[r2SCAN+D3(BJ)-ATM] Al2In2N3P [Cm], +1.5% uniaxial strain along [001], other dimensions held: energy difference ΔE with respect to the unstrained lattice = 2.336 meV/atom, uniaxial stress (tension positive) = 3.286 GPa
[GFN1-xTB (tight binding)] 10H-silicon carbide [P3m1], +1% biaxial strain in the (10-10) plane, other dimensions held: energy difference ΔE with respect to the unstrained lattice = 3.512 meV/atom, direction-averaged in-plane stress σ_ip (positive for tension) = 4.880 GPa
[PBEsol] Sn2HgMgAs3P [P1], +2.25% biaxial strain in the (001) plane, other dimensions held: energy difference ΔE with respect to the unstrained lattice = 9.709 meV/atom, direction-averaged in-plane stress σ_ip (positive for tension) = 2.441 GPa
[r2SCAN] Au2AgTeSe3I [Cm], +1.5% uniaxial strain along [001]: energy difference ΔE with respect to the unstrained lattice = 0.125 meV/atom, uniaxial stress (tension positive) = 0.097 GPa
[EAM (force field)] B2 nickel monoaluminide [Pm-3m], +3% shear strain between [110] and [001]: energy difference ΔE with respect to the unstrained lattice = 3.882 meV/atom, σ_shear = 3.653 GPa
[r2SCAN] LaCsTe2 [R3m], +1.2% uniaxial strain along [11-20]: energy difference ΔE with respect to the unstrained lattice = 0.655 meV/atom, uniaxial stress (tension positive) = 0.395 GPa
[LDA] Al3Ga2As5 [Cm], -2.4% uniaxial strain along [100], other dimensions held: energy difference ΔE with respect to the unstrained lattice = 6.054 meV/atom, uniaxial stress (tension positive) = -3.681 GPa
[rev-vdW-DF2] GeSiC2 [P-6m2], +1% uniaxial strain along [1-100]: energy difference ΔE with respect to the unstrained lattice = 1.936 meV/atom, uniaxial stress (tension positive) = 4.153 GPa
[HSE12] CdSe (cadmium selenide) [Fm-3m], +2% biaxial strain in the (001) plane, other dimensions held: energy difference ΔE with respect to the unstrained lattice = 8.722 meV/atom, direction-averaged in-plane stress σ_ip (positive for tension) = 2.873 GPa
[optB86b-vdW] AlGa2InP4 [P-4m2], +1% biaxial strain in the (001) plane: energy difference ΔE with respect to the unstrained lattice = 1.538 meV/atom, direction-averaged in-plane stress σ_ip (positive for tension) = 1.137 GPa
[MACE-MPA-0 (machine-learned potential)] Pt3Au2 [R-3m], +4.5% shear strain between [11-20] and [0001]: energy difference ΔE with respect to the unstrained lattice = 2.996 meV/atom, σ_shear = 1.295 GPa
[PET-OMAD-S+D3(BJ) (machine-learned potential)] Be2Hg2STe3 [Pmm2], -3% biaxial strain in the (001) plane: energy difference ΔE with respect to the unstrained lattice = 9.156 meV/atom, direction-averaged in-plane stress σ_ip (positive for tension) = -2.034 GPa
[PBEsol] KCaBr3 (potassium calcium bromide) [Cmcm], -0.75% biaxial strain in the (001) plane: energy difference ΔE with respect to the unstrained lattice = 0.398 meV/atom, direction-averaged in-plane stress σ_ip (positive for tension) = -0.275 GPa
[r2SCAN] NbAs (niobium arsenide) [I41md], +1.2% biaxial strain in the (100) plane: energy difference ΔE with respect to the unstrained lattice = 3.864 meV/atom, direction-averaged in-plane stress σ_ip (positive for tension) = 2.906 GPa
[PBEsol] BiMgRb [P4/nmm], -1.5% biaxial strain in the (110) plane: energy difference ΔE with respect to the unstrained lattice = 2.353 meV/atom, direction-averaged in-plane stress σ_ip (positive for tension) = -0.728 GPa
[PET-OMAD-S (machine-learned potential)] ZnCd2BeTe4 [R3m], +2% biaxial strain in the (0001) plane: energy difference ΔE with respect to the unstrained lattice = 5.409 meV/atom, direction-averaged in-plane stress σ_ip (positive for tension) = 1.455 GPa
[r2SCAN+D3(BJ)] H6O2ICl [R3m], -1% biaxial strain in the (0001) plane: energy difference ΔE with respect to the unstrained lattice = 0.262 meV/atom, direction-averaged in-plane stress σ_ip (positive for tension) = -0.300 GPa
[r2SCAN] ZrTi2Sr3O9 [P-3m1], -1.2% biaxial strain in the (0001) plane: energy difference ΔE with respect to the unstrained lattice = 4.024 meV/atom, direction-averaged in-plane stress σ_ip (positive for tension) = -4.292 GPa
[r2SCAN] AlGa3InSb5 [R3m], +2% biaxial strain in the (0001) plane, other dimensions held: energy difference ΔE with respect to the unstrained lattice = 8.972 meV/atom, direction-averaged in-plane stress σ_ip (positive for tension) = 2.257 GPa
[SCAN+rVV10] ZnMgO2 [P4/mmm], +1% uniaxial strain along [110]: energy difference ΔE with respect to the unstrained lattice = 0.635 meV/atom, uniaxial stress (tension positive) = 2.209 GPa
[BLYP+D3(BJ)] delafossite silver gallium oxide [R-3m], -1.5% uniaxial strain along [1-100]: energy difference ΔE with respect to the unstrained lattice = 1.789 meV/atom, uniaxial stress (tension positive) = -3.075 GPa
[PET-OMAD-S (machine-learned potential)] AlInSc2N4 [R-3m], +1.5% biaxial strain in the (0001) plane: energy difference ΔE with respect to the unstrained lattice = 6.760 meV/atom, direction-averaged in-plane stress σ_ip (positive for tension) = 6.538 GPa
[AM05] NbRb2CsSe3Te [Cm], +2% uniaxial strain along [010]: energy difference ΔE with respect to the unstrained lattice = 0.526 meV/atom, uniaxial stress (tension positive) = 0.220 GPa
[SevenNet-l3i5 (machine-learned potential)] Cu2GeS2Te [Imm2], -1% uniaxial strain along [010]: energy difference ΔE with respect to the unstrained lattice = 0.429 meV/atom, uniaxial stress (tension positive) = -0.643 GPa